Calculated properties

formula; space group; system; theory; result
nickeline (NiAs); P63/mmc; +2% biaxial strain in the (10-10) plane, other dimensions held; PBEsol; "average nearest-neighbor distance ⟨dNN⟩ 2.446 Å; shortest center-to-vertex distance in the As coordination polyhedron 2.446 Å; largest As–ligand distance in the first coordination shell 2.452 Å"
Bi2RuFeO6; R3; +3.6% uniaxial strain along [0001], other dimensions held; PBEsol; "average nearest-neighbor distance ⟨dNN⟩ 2.073 Å; shortest center-to-vertex distance in the Ru coordination polyhedron 2.031 Å; largest Ru–ligand distance in the first coordination shell 2.036 Å"
NaLiTaNbO6; R3; +3.6% biaxial strain in the (0001) plane, other dimensions held; PBE; "average nearest-neighbor distance ⟨dNN⟩ 1.995 Å; shortest center-to-vertex distance in the Li coordination polyhedron 2.162 Å; largest Li–ligand distance in the first coordination shell 2.531 Å"
AlLaO6Ti2; Cm; on the lattice of LaTi2SbO6; PBEsol; "average nearest-neighbor distance ⟨dNN⟩ 1.957 Å; average of the 2 shortest interatomic distances from the Al site 1.913 Å"
MgO2Zn; -; two-dimensional structure; PBE; "average nearest-neighbor distance ⟨dNN⟩ 2.092 Å; thickness d from the bottommost to the topmost atom 6.566 Å; a-axis lattice constant 2.958 Å; average of the 4 shortest interatomic distances from the Zn site 2.092 Å"
Sb2Se3; Pnma; +2% biaxial strain in the (100) plane, other dimensions held; PBE+D3(BJ); "average nearest-neighbor distance ⟨dNN⟩ 2.684 Å; shortest center-to-vertex distance in the Sb coordination polyhedron 2.631 Å; largest Sb–ligand distance in the first coordination shell 3.191 Å"
Ge2Ni3PdSi2; Pm; -1.5% biaxial strain in the (001) plane, other dimensions held; PBEsol; "average nearest-neighbor distance ⟨dNN⟩ 2.311 Å; shortest center-to-vertex distance in the Si coordination polyhedron 2.216 Å; largest Si–ligand distance in the first coordination shell 2.680 Å"
GaIn3Se3Te; Cm; +2% uniaxial strain along [001], other dimensions held; PBE+D3(BJ); "average nearest-neighbor distance ⟨dNN⟩ 2.635 Å; shortest center-to-vertex distance in the Ga coordination polyhedron 2.541 Å; largest Ga–ligand distance in the first coordination shell 2.684 Å"
HfSiO4; P2; +4.5% shear strain between [001] and [010]; PBEsol; "average nearest-neighbor distance ⟨dNN⟩ 1.710 Å; shortest center-to-vertex distance in the O coordination polyhedron 1.617 Å; largest O–ligand distance in the first coordination shell 1.938 Å"
C2HfSi; P3m1; on the lattice of GeSiC2; r2SCAN; "average nearest-neighbor distance ⟨dNN⟩ 1.829 Å; mean radius of the first coordination shell around the hafnium site 2.135 Å"
Li5Sn7; I4mm; on the lattice of Ir5Sn7; PBE; "average nearest-neighbor distance ⟨dNN⟩ 2.718 Å; mean radius of the first coordination shell around the lithium site 2.790 Å"
In2MgPb; P63/mmc; on the lattice of Na2MgPb; PBEsol; "average nearest-neighbor distance ⟨dNN⟩ 3.104 Å; average of the 11 shortest interatomic distances from the In site 3.381 Å"
As3Ga5P2; R3m; on the lattice of In5P2As3; PBEsol; "average nearest-neighbor distance ⟨dNN⟩ 2.571 Å; average of the 4 shortest interatomic distances from the Ga site 2.599 Å"
Au4BiIn; R3; +3% uniaxial strain along [0001], other dimensions held; PBEsol; "average nearest-neighbor distance ⟨dNN⟩ 2.893 Å; shortest center-to-vertex distance in the In coordination polyhedron 2.999 Å; largest In–ligand distance in the first coordination shell 3.504 Å"
MgO3Si; R3c; -2.4% uniaxial strain along [1-100], other dimensions held; PBEsol; "average nearest-neighbor distance ⟨dNN⟩ 1.794 Å; shortest center-to-vertex distance in the Si coordination polyhedron 1.746 Å; largest Si–ligand distance in the first coordination shell 1.857 Å"
HgZn4S5; R3m; +3.6% shear strain between [0001] and [11-20]; PBEsol; "average nearest-neighbor distance ⟨dNN⟩ 2.336 Å; shortest center-to-vertex distance in the S coordination polyhedron 2.305 Å; largest S–ligand distance in the first coordination shell 2.504 Å"
Al4As2PSb; Pm; +1.5% uniaxial strain along [001], other dimensions held; PBEsol; "average nearest-neighbor distance ⟨dNN⟩ 2.461 Å; shortest center-to-vertex distance in the As coordination polyhedron 2.459 Å; largest As–ligand distance in the first coordination shell 2.532 Å"
N7Ti3Zr4; C2/m; +2% biaxial strain in the (001) plane, other dimensions held; PBEsol; "average nearest-neighbor distance ⟨dNN⟩ 2.198 Å; shortest center-to-vertex distance in the Ti coordination polyhedron 2.141 Å; largest Ti–ligand distance in the first coordination shell 2.280 Å"
AgO3Sc; Pm-3m; on the lattice of LaAgO3; PBEsol; "average nearest-neighbor distance ⟨dNN⟩ 2.183 Å; average of the 12 shortest interatomic distances from the Sc site 2.851 Å"
C6Nb5; P63/mcm; +3.6% shear strain between [11-20] and [0001]; r2SCAN; "average nearest-neighbor distance ⟨dNN⟩ 2.175 Å; shortest center-to-vertex distance in the Nb coordination polyhedron 2.160 Å; largest Nb–ligand distance in the first coordination shell 2.274 Å"
beta-tridymite O2Si; -; +1.6% biaxial strain in the (10-10) plane, other dimensions held; r2SCAN; "average nearest-neighbor distance ⟨dNN⟩ 1.619 Å; shortest center-to-vertex distance in the O coordination polyhedron 1.616 Å; largest O–ligand distance in the first coordination shell 1.623 Å"
LiAgGa2O4; P3m1; +2.4% uniaxial strain along [0001], other dimensions held; PBEsol; "average nearest-neighbor distance ⟨dNN⟩ 1.893 Å; shortest center-to-vertex distance in the Li coordination polyhedron 1.915 Å; largest Li–ligand distance in the first coordination shell 2.160 Å"
Ge3Ni5Pt3Si5; Pm; +1.5% biaxial strain in the (001) plane, other dimensions held; PBEsol; "average nearest-neighbor distance ⟨dNN⟩ 2.358 Å; shortest center-to-vertex distance in the Ni coordination polyhedron 2.254 Å; largest Ni–ligand distance in the first coordination shell 3.015 Å"
Ge3N4; I-43d; -2.25% biaxial strain in the (110) plane, other dimensions held; PBE; "average nearest-neighbor distance ⟨dNN⟩ 1.838 Å; shortest center-to-vertex distance in the Ge coordination polyhedron 1.837 Å; largest Ge–ligand distance in the first coordination shell 1.849 Å"
Mg4AlNbO8; I-4; +3.38% shear strain between [001] and [100]; PBE; "average nearest-neighbor distance ⟨dNN⟩ 1.862 Å; shortest center-to-vertex distance in the Nb coordination polyhedron 1.857 Å; largest Nb–ligand distance in the first coordination shell 1.865 Å"
Ga4InN5; R-3m; on the lattice of Sc4InN5; r2SCAN; "average nearest-neighbor distance ⟨dNN⟩ 2.255 Å; average of the 6 shortest interatomic distances from the Ga site 2.246 Å"
CuTaO3; Cmcm; -; PBE; "average nearest-neighbor distance ⟨dNN⟩ 1.904 Å; length of lattice vector b 7.530 Å; unit-cell edge length c 5.502 Å"
HfS8Ta2Zr; P422; on the lattice of HfZrTi2S8; PBEsol; "average nearest-neighbor distance ⟨dNN⟩ 2.416 Å; average of the 4 shortest interatomic distances from the Ta site 2.371 Å"
Zr2TiTaSi8; P2; +1.12% shear strain between [100] and [010]; PBEsol; "average nearest-neighbor distance ⟨dNN⟩ 2.563 Å; shortest center-to-vertex distance in the Zr coordination polyhedron 2.640 Å; largest Zr–ligand distance in the first coordination shell 2.894 Å"
Ge4Pd3Pt; Pm; on the lattice of PtNi3Ge4; PBEsol; "average nearest-neighbor distance ⟨dNN⟩ 2.414 Å; average of the 10 shortest interatomic distances from the Pd site 2.599 Å"
Al2RhRu; P4/mmm; on the lattice of RhCoAl2; PBE; "average nearest-neighbor distance ⟨dNN⟩ 2.542 Å; average of the 8 shortest interatomic distances from the Ru site 2.542 Å"
GaSb; Pmmn; on the lattice of InSb; PBE; "average nearest-neighbor distance ⟨dNN⟩ 3.067 Å; average of the 8 shortest interatomic distances from the Ga site 3.210 Å"